PBE+D3(BJ) gives trigonal MoTaS2Te2 (space group P3m1) (+1.6% biaxial strain in the (0001) plane) a lattice parameter along the a axis of 3.445 Å, a cell length c of 12.66 Å, a crystallographic density Dx of 7.611 g/cm3, a ⟨dNN⟩ of 2.556 Å, a minimum first-shell distance around Mo of 2.443 Å and a longest Mo–neighbour distance in the first coordination sphere of 2.729 Å. WC predicts that orthorhombic WRuO5 (space group Amm2) (+0.75% biaxial strain in the (100) plane) (remark: doubtful: it includes the strain energy of another functional's geometry) has an E(ε) − E(0) of -0.010 meV/atom. MEAM (force field) predicts that MgAl (space group P2/m) (-0.5% uniaxial strain along [001]) has an average volume per atom of 20 Å^3/atom. GGA-PBEsol predicts that tetragonal SnHfSr2O6 (space group I4/m) has a formation energy from the elements of -2.9 eV per atom. GGA-PBE predicts that trigonal VNbN2 (space group P3m1) has a lattice parameter along the a axis of 3.107 Å, a cell length c of 5.722 Å, a crystallographic density Dx of 5.966 g/cm3, a ⟨dNN⟩ of 1.910 Å, a minimum first-shell distance around V of 1.842 Å and a longest V–neighbour distance in the first coordination sphere of 1.941 Å. GGA-PBEsol gives hexagonal AlScY2O6 (space group P-6m2) (at 3 GPa) (remark: without LO-TO splitting) a highest Γ-point phonon frequency of 842 cm^-1. HSE gives rhombohedral Tl3SbS3 (space group R3m) a theoretical minimum direct band gap of 1.676 eV. SevenNet-l3i5 (machine-learned potential) gives HfTi3O8 (space group C222) (+2.25% uniaxial strain along [100]) an E(ε) − E(0) of 2.673 meV/atom and a longitudinal stress in uniaxial tension (+) or compression (−) of 3.139 GPa. PBE+U predicts that BaScV2O6 (space group P-1) has a lattice parameter along the a axis of 5.459 Å, a length of lattice vector b of 5.725 Å and a cell length c of 7.884 Å. r2SCAN+D3(BJ) gives tetragonal Mg3Li2As2Se (space group P4/mmm) an electronic DOS in a window of about ±0.2 eV centered on the Fermi energy of 0.180 states/eV per atom. PBE+D3(BJ) predicts that trigonal Sn3VS4Se4 (space group P-3m1) (-3% uniaxial strain along [1-100]) has a mean lateral strain ε_lat of 0.971 %. LDA predicts that Pb4SnS2Te3 (space group C2/m) (+1% biaxial strain in the (001) plane) has an E(ε) − E(0) of 2.050 meV/atom and a mean in-plane normal stress in the tension-positive convention of 1.081 GPa. GGA-PBE predicts that trigonal CrTiZrN3 (space group P3m1) (on the lattice of ZrTiMoN3) has a net magnetic moment μ of 0.4 μB/atom. LDA predicts that trigonal GaCaGeH (space group P3m1) (-1% biaxial strain in the (0001) plane) has an E(ε) − E(0) of 2.010 meV/atom and a mean in-plane normal stress in the tension-positive convention of -1.996 GPa. PET-OMAD-S (machine-learned potential) predicts that L12 AuPd3 (-1% biaxial strain in the (110) plane) has an E(ε) − E(0) of 1.989 meV/atom and a mean in-plane normal stress in the tension-positive convention of -2.154 GPa. GGA-PBEsol predicts that monoclinic Cu7NaO4 (space group C2/m) has an average volume per atom of 13 Å^3/atom.